DFT results

ordered Ta₀.₅Nb₀.₅Mo (P4/mmm, #123) by r²SCAN → interband ε2 (0.5 eV) 55, interband ε2 (0.75 eV) 34, interband ε2 (1 eV) 29, interband ε2 (1.25 eV) 29, interband ε2 (1.5 eV) 23, interband ε2 (2 eV) 17
BaGe(BO3)2 (R-3) by r²SCAN → electron mass (in the ab plane) 0.87 m_e, electron mass (along c) 6.5 m_e